compound & symmetry & functional & result \\
\hline
tetragonal CaNiSi$_3$ & I4mm, No. 107 & r²SCAN & average volume per atom 15.9 Å³ per atom \\
LaPdGe & P-6m2 & r²SCAN & DOS at the Fermi level 0.38 per eV per atom \\
Sr6Y2Ga4O15 & C2 & r²SCAN & nearest-neighbour bond length d(Ga–O) 1.81 Å; nearest-neighbour bond length d(Y–O) 2.20 Å; nearest-neighbour bond length d(Sr–O) 2.37 Å \\
monoclinic V$_4$Rh$_3$Ir$_2$ & C2/m, No. 12 & r²SCAN & V 3d contribution to N(E$_F$) in states per eV per V atom 1.04; Rh 4d contribution to N(E$_F$) in states per eV per Rh atom 0.44; Ir 5d contribution to N(E$_F$) in states per eV per Ir atom 0.37 \\
orthorhombic CsPaPuO$_6$ & Imma, No. 74 & r2SCAN shifted to the HSE06 gap & a-axis refractive index at 589 nm 2.30; b-axis refractive index at 589 nm 2.09; refractive index along the c axis at 589 nm 2.15 \\
tetragonal La$_2$NiPt$_3$Zn$_4$ & P-4m2, No. 115 & r²SCAN & bare intraband plasma frequency ħω_p 4.28 eV; lowest principal unscreened plasma frequency 3.86 eV; lowest plasmon energy 11.85 eV; Q$_{LSP}$ (−ε′/ε″) at 633 nm 0.45; opaque-surface solar absorptance α$_{sol}$ 38 %; fraction of daylight transmitted by a 10-nm-thick film 33 % \\
Hf2ZnIn & P4/mmm & r²SCAN & ε″ (interband, 3 eV) 13; ε″ (interband, 5 eV) 9.3 \\
orthorhombic Sc$_2$Cu$_4$Zn$_5$ & Fmmm, No. 69 & r²SCAN & Sc 3d contribution to N(E$_F$) in states per eV per Sc atom 0.89; Cu 3d contribution to N(E$_F$) in states per eV per Cu atom 0.060; Zn 3d contribution to N(E$_F$) in states per eV per Zn atom 0.007 \\
triclinic C$_{14}$H$_{14}$OSe & P-1, No. 2 & r2SCAN+rVV10 & Bader partial charge averaged over C sites -0.02 e; Bader partial charge averaged over H sites 0.08 e; Bader partial charge averaged over O sites -1.20 e; Bader partial charge averaged over Se sites 0.24 e \\
monoclinic TlAsP$_2$Se$_6$ & P2$_1$, No. 4 & r2SCAN+rVV10 & enthalpy of formation -0.20 eV/atom \\
orthorhombic ZrNbAs & Pmmn, No. 59 & r²SCAN & absolute value of eQV_zz/h at the niobium nucleus 27.1 MHz; highest nuclear quadrupole resonance frequency of niobium 4.49 MHz; electric field gradient V$_{zz}$ at As 1.40 ×10²¹ V/m²; electric field gradient asymmetry η at the arsenic nucleus 0.82; absolute value of eQV_zz/h at the arsenic nucleus 10.5 MHz; highest nuclear quadrupole resonance frequency of arsenic 5.83 MHz \\
Y2W2C3 & C2/m & r²SCAN & bare intraband plasma frequency ħω_p 3.16 eV; lowest principal unscreened plasma frequency 2.41 eV; lowest plasmon energy 17.84 eV; Q$_{LSP}$ (−ε′/ε″) at 633 nm 0.12; opaque-surface solar absorptance α$_{sol}$ 48 %; fraction of daylight transmitted by a 10-nm-thick film 37 % \\
monoclinic BaV$_2$MoO$_8$ & C2/m, No. 12 & r2SCAN+U shifted to the HSE06 gap & refractive index (589 nm, 12° from c) 2.36; b-axis refractive index at 589 nm 2.45; n(589 nm) at 13° from the a axis 2.56 \\
K3RaCu7S6 & C2/m & r²SCAN & number of electrons in occupied 3p states per K atom 6.0; band center ε_3p − E$_{VBM}$ of occupied K states -14.46 eV; number of electrons in occupied 3d states per Cu atom 9.7; band center ε_3d − E$_{VBM}$ of occupied Cu states -2.44 eV; number of electrons in occupied 3p states per S atom 5.1; band center ε_3p − E$_{VBM}$ of occupied S states -3.51 eV \\
tetragonal RhPt$_4$ & I4/m, No. 87 & r²SCAN & enthalpy of formation -0.02 eV/atom \\
trigonal TmCrTeO$_6$ & P-31c, No. 163 & r2SCAN+U & electric field gradient V$_{zz}$ at Cr 0.86 ×10²¹ V/m²; electric field gradient asymmetry η at the chromium nucleus 0.02; absolute value of eQV_zz/h at the chromium nucleus 3.11 MHz; highest nuclear quadrupole resonance frequency of chromium 1.56 MHz; electric field gradient V$_{zz}$ at Te 3.08 ×10²¹ V/m²; electric field gradient asymmetry η at the tellurium nucleus 0.03 \\